Simulation summary

| Compound | Symmetry | System | Method | Remark | Result |
|---|---|---|---|---|---|
| monoclinic ZrO2 | P21/c | C on O's site, on the O site with 4 Zr neighbours at a mean 2.21 Å, net spin 0 μB at charge 0 and 1 μB at charge -1, in a metastable form at charge 0 | DFT (r2SCAN) | one charge is never the lowest (negative U); a lower electronic state was found; such values missed their lab check | relaxation energy in charge state 0, from the equilibrium geometry of charge state -1 1.25 eV |
| decomposition of surface-bound CH2CHCH2 to surface-bound CH2CHCH and hydrogen adatom on Pt(111) | - | - | rev-vdW-DF2 | this method missed its lab check | transition-state energy relative to the adsorbed reactant 0.84 eV |
| CuAlP2Se6 monolayer isostructural with monolayer CuInP2S6 | - | high-symmetry nonpolar form, at the FE lattice parameters | DFT (PBEsol) | not checked against measurements | energy relative to the polar phase 0.73 meV per 10-atom cell |
| GaP | - | complex formed by a cadmium-for-gallium substitution and a magnesium-for-gallium substitution, charge state -1, total spin 1/2, point group approx. Cs | r2SCAN on HSE06 geometries | - | combined contribution of all cadmium atoms to the net spin magnetisation 0.04 electrons; combined contribution of all gallium atoms to the net spin magnetisation 0.04 electrons; combined contribution of all magnesium atoms to the net spin magnetisation 0.03 electrons; combined contribution of all phosphorus atoms to the net spin magnetisation 0.89 electrons |
| amorphous HfSiO4 network | - | reaction Hf-O + H2S → Hf-SH + H-O of one molecule with one Hf-O bond, a single 1.97 Å bond, picked for its low product energy, between the attacked Hf (bound to 6 O) and the leaving O (bound to 2 Hf, bond angle 107°) | rev-vdW-DF2 on r2SCAN+rVV10 geometries | barely checked against measurements; a learned potential made the glass; other bonds change too; probably about 0.2 eV too low, to judge by coupled cluster on molecules; the search is unsure in glasses with a metal; the attacked bond doesn't fully break | ΔE‡ (relative to the separated gas molecule and glass) 0.07 eV |
| interstitial-type O defect near the interface of an orthorhombic Hf0.5Zr0.5O2(100) layer on non-crystalline SiO2 | - | 0.4 Å into the orthorhombic Hf0.5Zr0.5O2 from interface 1, bonded to 1 Hf + 2 O at charge +2, bonded to 1 Hf + 1 Si + 1 Zr at charge -2 | HISS | one site in one model; the defect moves or rebonds away from this site; the same calculation in HSE06 missed its lab check | E_t − E_V (0/-2, o-Hf0.5Zr0.5O2) 2.66 eV |
| CW2 | P-31m, No. 162 | Zr in solid solution, chemical potentials bounded by the elemental phases or spontaneous vacancy formation, competing compounds not considered | DFT (r2SCAN) | this method missed its lab check | equilibrium E_a for W-vacancy-assisted diffusion from the ground-state site, W-rich 4.44 eV; C-rich equilibrium activation enthalpy of diffusion via V_W, with its most stable site as the zero of energy 4.40 eV |
| 4H-CSi | P6_3mc, No. 186 | complex formed by a boron-for-carbon substitution and a chlorine-for-carbon substitution, 4H polytype, charge +1, spin 1/2, on the hexagonal site of C and the quasi-cubic site of C, about Cs symmetry, nucleus: C with 4 Si at 1.88 to 1.89 Å, 4.36 Å from the atom with the most spin, mean of 2 alike | PBEsol on HSE06 geometries | - | A_iso(¹³C) 24.5 MHz; axial component b of the carbon-13 hyperfine tensor (A∥ = a + 2b) 1.27 MHz; Voronoi atomic spin population ρ 0.015 electrons |
| Al(Me-amd)I2 adsorbed on Al/Cu-terminated η2-CuAl(001) (axes b < c < a) | - | Me-amd: N,N'-dimethylacetamidinate | rev-vdW-DF2 | this method missed its lab check | E_ad (negative = bound) -2.74 eV; formation energy w.r.t. Al(s) + CH4(g) + NH3(g) + HI(g) + H2(g) -1.55 eV |
| the reaction Ni(CH2CHCH2)(Cp)* → Ni(Cp)* + CH2CHCH2* on Al/Ni-terminated NiAl(110) precovered with 2.1 CH3CH(CH2)CH3 per nm² | - | 0.94 nm² cell | harmonic transition-state theory on r2SCAN+rVV10//rev-vdW-DF2 | the same calculation in rev-vdW-DF2 missed its lab check on clean surfaces' barriers; the path may rise further; only an estimate, as no saddle converged; may be too fast, as any rise to the separated fragments isn't counted | log10 of the forward rate constant in s⁻¹ at 200 °C 5.2; log10 of the forward rate constant in s⁻¹ at 300 °C 6.4; log10 of the forward rate constant in s⁻¹ at 400 °C 7.2; log10(s_r) at 300 °C, with s_r the reactive sticking coefficient without blocking by the layer -3.7 |
| inward migration of B at the mixed Mo/Si-terminated (110) surface of tetragonal MoSi2 | - | B areal density 1.9 nm⁻², from the energetically preferred site in the top 2.15 Å to that 2.15–4.3 Å below the surface | BEEF-vdW + harmonic transition-state theory on rescaled rev-vdW-DF2 geometries and vibrations | not checked against measurements; metastable, as a structure with a displaced host atom lies lower; the saddle leads to a state with a displaced host atom | log₁₀ rate constant (s⁻¹) at 200 °C -7.2; log₁₀ rate constant (s⁻¹) at 300 °C -3.6; log₁₀ rate constant (s⁻¹) at 400 °C -1.2 |
| amorphous gallium-zinc oxide (1:2 Ga:Zn) | - | Zn atom (bonded to 4 O; 2.73 Å from the defect) at an O vacancy (charge +2; the missing O was bonded to 3 Zn; nearest metals Zn at 2.1 Å, Zn at 2.7 Å, Zn at 2.7 Å, Ga at 3.2 Å and Zn at 3.3 Å) | DFT (r2SCAN) | not checked against measurements; a learned potential made the glass; includes a lasting rearrangement of the glass; without the cell's charged background, about 0.2 eV higher per unit of positive charge; with the core hole its sign may differ | Zn 1s binding energy shift in the initial-state approximation, relative to the Zn mean in the pristine film 0.35 eV; initial-state contribution to the Zn 1s binding energy shift, referenced to the same atom with no defect present 0.10 eV |
| bare α-Al2O3(0001) | - | reaction SiH4 → SiH3* + H* (dissociative adsorption), 1.37 nm² cell | HSE06-D3(BJ)//r2SCAN+rVV10 | r2SCAN+rVV10 missed its lab check on barriers; other bonds change too | energy barrier relative to the adsorbed reactants 0.30 eV; transition-state energy relative to the separated reactants -0.33 eV; activation barrier for the reverse reaction 1.89 eV |
| (001)-oriented polar orthorhombic Hf0.5Zr0.5O2 (space group Pca2_1) between short-circuited (110)-oriented molybdenum electrodes | - | 8 cation planes thick, ordered alloy, bcc Mo strained to fit the film, abrupt single-domain model, polarization counted from cubic fluorite, with Ru in place of the metal of the electrode's first plane at its top interface, polarized away from the top interface, planes counted from the interface that the polarization points away from | r2SCAN+rVV10 | not checked against measurements | local density of states at the Fermi energy in cation plane 7 0.0077 per eV per cation; local density of states at the Fermi energy in cation plane 8 0.15 per eV per cation |
| uncoated θ-TaN(0001) whose outermost layer is Ta | - | ordered monolayer of the thiol C4H10S (R-SH → RS* + ½ H2, R = butyl), 3.84 molecules/nm², 2 per cell | optB88-vdW on rev-vdW-DF2 geometries | this kind of calculation missed its lab check; such changes were mostly too negative; noisy by about 0.05 eV | work function shift ΔΦ on coating -1.88 eV |
| amorphous InGaZnO_x (In/Ga/Zn molar ratio 2/1/3) | - | O atom (bonded to 2 In and 2 Zn; 2.72 Å from the defect) at an O vacancy (charge +2; the missing O was bonded to 2 In and 2 Zn; nearest metals Zn at 2.1 Å, In at 2.3 Å, In at 2.3 Å, Zn at 2.4 Å and Zn at 3.5 Å) | LAK on r2SCAN geometries | such values missed their lab check; a learned potential made the glass | ¹⁷O quadrupolar coupling constant C_Q 2.30 MHz |